Computed values

* Co9Si4B2 (space group I-42m): PBEsol+DMFT at 600 K with a fixed double counting, paramagnetic DMFT spectral gap in the paramagnetic state 0.0 eV, correlation-induced mass enhancement calculated with DMFT 1.46, electronic specific heat coefficient γ per formula unit from dynamical mean-field theory 53.4 mJ/(mol K²), maximum instantaneous local moment along a single axis (DMFT) 1.40 μB, DMFT long-time local moment along one axis in the paramagnetic state, maximum over sites 0.24 μB
* NaV(SO4)F2 (space group P21/c): r2SCAN+U shear modulus μ 17 GPa, modulus of elasticity in tension 47 GPa
* zinc scandium oxide ZnSc2O4 (space group Fd-3m): DFT (r2SCAN) theoretical density 4.38 g/cm3, cohesive energy of the solid 6.17 eV atom⁻¹
* La2CuCrO6 (space group P-1): r2SCAN+U theoretical density 6.81 g/cm3, energy relative to the most stable decomposition products 41 meV/atom
* zinc gold oxide Zn2Au2O3 (space group P2/c): DFT (r2SCAN) magnetic moment 0.00 μB/atom
* ordered Ba0.5Sr0.5TcO3 (space group P63/mmc): hybrid DFT (HSE06) magnetic moment 0.00 μB/atom
* lutetium indium fluoride LuInF6 (space group Fm-3m): DFT (r2SCAN) bulk modulus B0 91 GPa
* BeGeO3 (space group Cmcm), (001) surface: DFT (r2SCAN) surface formation energy 0.46 J/m2
* calcium chromite (space group Pmma): hybrid DFT (HSE06) theoretical lowest direct bandgap 4.81 eV, theoretical density 4.25 g/cm3, energy relative to the most stable decomposition products 11 meV/atom [measured: CaCr2O4 (β, Pnma): density = 4.87 g/cm³]
* NbCo2 intermetallic (space group I4/mmm), double counting: fixed, bands: r2scan, kelvin: 600: r2SCAN+DMFT at 600 K with a fixed double counting, paramagnetic DMFT spectral gap in the paramagnetic state 0.0 eV, DMFT long-time local moment along one axis in the paramagnetic state, maximum over sites 0.64 μB, maximum instantaneous local moment along a single axis (DMFT) 1.72 μB [measured: NbCo2 (MgCu2 type, Fd-3m): band gap = 0 eV (a metal, no gap)]
* MoBe4C3 (space group P63/mmc): DFT (r2SCAN) volume 7.5 Å3/atom
* lanthanum manganese fluoride LaMnF6 (space group P4/nmm): r2SCAN+U maximum local magnetic moment 3.21 μB, saturation magnetisation μ_0M_s 0.00 T, FM stabilisation energy against the most favourable competing order -1 meV per magnetic atom
* La2GeTe4 (space group C2/m): r2SCAN+rVV10 formation energy from the elements -1.32 eV atom⁻¹
* Cu2Ni3S4 (space group P-43m): r2SCAN+rVV10 magnetic moment 0.10 μB/atom
* hexagonal dicobalt germanide: DFT (r2SCAN) volume 11.5 Å3/atom
* thallium tungsten oxide Tl2W2O7 (space group P-1): DFT (r2SCAN) theoretical density 7.26 g/cm3, energy relative to the most stable decomposition products 61 meV/atom, cohesive energy of the solid 5.56 eV atom⁻¹
* NiZr2O5 (space group P21/c): r2SCAN+U (remark: the magnetic order is undecided) maximum local magnetic moment 1.64 μB, saturation magnetisation μ_0M_s 0.26 T, FM stabilisation energy against the most favourable competing order 0.0 meV per magnetic atom
* sodium chromium selenide NaCr3Se5 (space group Cmcm): DFT (r2SCAN) maximum local magnetic moment 3.09 μB, saturation magnetisation μ_0M_s 0.57 T, abs((N_↑ − N_↓)/(N_↑ + N_↓)) at EF 100 %, FM stabilisation energy against the most favourable competing order 31 meV per magnetic atom
* yttrium copper oxide Y2Cu9O12 (space group P42/mmc): r2SCAN+U magnetic moment 0.00 μB/atom
* lithium manganese arsenide LiMnAs (space group P4/nmm), (001) face: DFT (r2SCAN) E_vac − E_VBM 3.54 eV
* hexagonal MnPtGa (space group P63/mmc): DFT (r2SCAN) stabilisation energy of spiral magnetic order with respect to the lowest-energy collinear order 0.0 meV per magnetic atom, turn angle per unit length of the magnetic spiral 0 ° per nm, canting angle from collinear alignment of the spin spiral's closest spins that rotate relative to each other 0.00 deg
* Nb5Fe4Pd intermetallic (space group C2/m): DFT (r2SCAN) volume 15.1 Å3/atom
* MgIrAs2Se6 (space group P21/m): r2SCAN+rVV10 magnetic moment 0.00 μB/atom
* sodium osmium fluoride Na2OsF7 (space group P-1): DFT (r2SCAN) (remark: the magnetic order is undecided) magnetic moment 0.10 μB/atom
* Li3YMn2Zr2N6 (space group Pc): DFT (r2SCAN) shear modulus μ 71 GPa, modulus of elasticity in tension 183 GPa
* cesium potassium arsenide Cs2KAs (space group F-43m): DFT (r2SCAN) formation energy from the elements -0.41 eV atom⁻¹
* Sc2GaB2 (space group P-6m2): DFT (r2SCAN) magnetic moment 0.00 μB/atom
* zirconium(III) nitride (space group P63/mmc): DFT (r2SCAN) theoretical density 7.23 g/cm3, energy relative to the most stable decomposition products -92 meV/atom, cohesive energy of the solid 7.19 eV atom⁻¹, total DOS at the Fermi energy 0.10 per eV per atom [measured: ZrN (NaCl type, Fm-3m): cohesive energy = 7.25 eV per atom; ZrN (cubic, Fm-3m): density = 7.3 g/cm³ (293 K)]
* Nb2SeS2 (space group Cmcm): r2SCAN+rVV10 maximum local magnetic moment 0.88 μB, saturation magnetisation μ_0M_s 0.00 T, abs((N_↑ − N_↓)/(N_↑ + N_↓)) at EF 0.00 %, FM stabilisation energy against the most favourable competing order -75 meV per magnetic atom
* Ag3AlP2 (space group Cmce): r2SCAN+rVV10 theoretical density 6.28 g/cm3, energy relative to the most stable decomposition products 180 meV/atom, cohesive energy of the solid 3.46 eV atom⁻¹
* vanadium diarsenide (space group C2/m): r2SCAN+rVV10 theoretical density 7.01 g/cm3, cohesive energy of the solid 4.15 eV atom⁻¹, total DOS at the Fermi energy 0.127 per eV per atom
* lithium niobium oxide Li4NbO5 (space group P-1): DFT (r2SCAN) (remark: the magnetic order is undecided) magnetic moment 0.10 μB/atom